Simulation summary

Compound; System; Method; Remark; Result
a regular In-O bond near the interface of amorphous Al2O3 on amorphous InGaZnO4; 3.3 Å into the amorphous InGaZnO4 from interface 2, total charge 0, reaction: In-O + HF → In-F + H-O; DFT (r2SCAN); "one path at one site in one model; the start was held apart, and is no minimum; the start is hardly a minimum; the path dips below its start; not checked against measurements"; ΔE_rxn -0.74 eV
the reaction Cu(hfac)(vtms)* + H* → Cu(vtms)* + Hhfac* on Al-terminated θ-CuAl2(001); Hhfac: hexafluoroacetylacetone (enol), hfac: hexafluoroacetylacetonate, vtms: vinyltrimethylsilane, SiC5H12; optB88-vdW//rev-vdW-DF2; "the same calculation in rev-vdW-DF2 missed its lab check; only an estimate, as no saddle converged"; Ea relative to separately adsorbed reactants 0.98 eV
CO_ads → C_ads + O_ads on Ir(211) (O precoverage 3.7 nm⁻²); A = 1.09 nm²; optB88-vdW//rev-vdW-DF2; not checked against measurements; surface reaction energy ΔE, each adsorbate in its own cell 2.11 eV
bare GaAs(110); "band of the Hf-Cl stretch of Cl bonded to Hf (the lower in wavenumber of 2 such; 2 modes per cell) at the reacting site after the step HfCl4 → HfCl3* + Cl*, simulation cell of 1.4 nm²"; DFT-PBEsol; the product may have lower forms; mean harmonic wavenumber weighted by IR intensity 360 1/cm
dissociation of adsorbed Rh(CH2CHCH2) into Rh* and CH2CHCH2* on Rh(211); -; RPBE//rev-vdW-DF2; this method puts whole depositions too far uphill; surface reaction energy ΔE, each adsorbate in its own cell -0.23 eV
wurtzite AlN with Y on 16.7% of the cation sites; (0001) film at 0% biaxial strain, one quasi-random Al40Y8N48 cell, single domain; DFT-PBEsol; not checked against measurements; "piezoelectric coefficient e33 1.91 C/m2; piezoelectric coefficient e31 -0.77 C/m2; piezoelectric coefficient e15 -0.41 C/m2; effective piezoelectric stress coefficient e31,f of a clamped film -1.62 C/m2"
gaseous RuO2Br2⁻; doublet, anion of: dibromodioxoruthenium; ωB97M-V//ωB97X-D3(BJ); -; relative electronic energy of the quartet state (doublet = 0) 0.27 eV
amorphous In-Ga-O (In:Ga = 1:5) containing one interstitial O2 molecule; charge -1, as a superoxide ion, with O bonded to In at 2.18 Å, and O bonded to In at 2.18 Å; DFT (r2SCAN); a learned potential made the glass; "internuclear separation of the bonded O–O pair 1.314 angstrom; wavenumber of the highest harmonic normal mode of the defect in a frozen host 1204 1/cm; Bader charge averaged over those O atoms -0.39 e"
InGaZnO4 (amorphous, low density, 5.53 g/cm³); "O atom (bonded to 1 In, 1 Ga and 1 Zn; 3.74 Å from the defect) at an O vacancy (charge +2; the missing O was bonded to 2 In, 1 Ga and 1 Zn; nearest metals Zn at 2.2 Å, In at 2.5 Å, In at 2.6 Å, Ga at 3.0 Å and Ga at 3.3 Å)"; DFT (r2SCAN); "such values missed their lab check; a learned potential made the glass; includes a lasting rearrangement of the glass"; "¹⁷O quadrupolar coupling constant C_Q 5.67 MHz; η (EFG) 0.57"
Br_Al in Al3Ta(110) (Al termination, depth 1.1 Å); optimized geometry has Br off its nominal site; rev-vdW-DF2; metastable, as the impurity lies lower away from the site; "height of Br relative to the top atomic plane of the clean surface 0.37 angstrom; deviation of the bromine atom from the regular lattice position 1.42 angstrom; Br–Al nearest-neighbour distance 2.75 angstrom; Br–Ta nearest-neighbour distance 3.05 angstrom; q_Bader(Br) -0.85 e; Δr_max (host atoms) 0.21 angstrom"
gaseous MnCl3⁻; sextet, anion of: manganese trichloride; ωB97X-D3(BJ); -; "r(Mn-Cl) (center to ligand) 2.297 angstrom; Cl–Mn–Cl valence angle 120 degrees"
the reaction CH3OH* → CH3O* + H* on Mo(110) precovered with 2.7 CH2CHCH2 per nm²; 1.12 nm² cell; harmonic transition-state theory on r2SCAN+rVV10//rev-vdW-DF2; the same calculation in rev-vdW-DF2 missed its lab check on clean surfaces' barriers; "log10 of the forward rate coefficient in s⁻¹ at 200 °C 11.6; log10 of the forward rate coefficient in s⁻¹ at 300 °C 11.9; log10 of the forward rate coefficient in s⁻¹ at 400 °C 12.1; log10 kb (s⁻¹ per site, unit coverages) at 300 °C -3.3"
gas-phase dissociation 1,2,4,5-C6H2F4⁻ → C6H2F3⁻ (SMILES Fc1[c]cc(F)c(F)c1) + F; parent molecule: 1,2,4,5-tetrafluorobenzene; ωB97M-V//ωB97X-D3(BJ); "not checked against measurements; the ion is at best metastable"; ΔE_diss(0 K) 2.95 eV
reaction W(C6H6)2* → W(cyclo[CCHCHCHCHCH])(C6H6)* + H* on Si-terminated tetragonal WSi2(112); -; RPBE//rev-vdW-DF2; this method puts whole depositions too far uphill; surface reaction energy ΔE, each adsorbate in its own cell -1.94 eV
alpha-Al2O3; cerium at the aluminum position; DFT (r2SCAN); -; "r_min(Ce–O), charge state q = +1 2.06 angstrom; magnitude of the Ce displacement from its lattice site for defect charge +1 0.43 angstrom; r_min(Ce–O), charge state q = 0 2.12 angstrom; magnitude of the Ce displacement from its lattice site for defect charge 0 0.52 angstrom"
isolated TiO2(112) slab of 6 cation layers cleaved from bulk anatase (I41/amd); NH3 coverage of 1 per 29 Å² on each side; PBEsol on r2SCAN+rVV10 geometries; not checked against measurements; "specific surface energy (mean of both faces, relative to the crystal and free NH3 at 0 K) 0.19 J/m²; reaction energy per NH3 taken up by the bare film (negative if exothermic) -1.258 eV"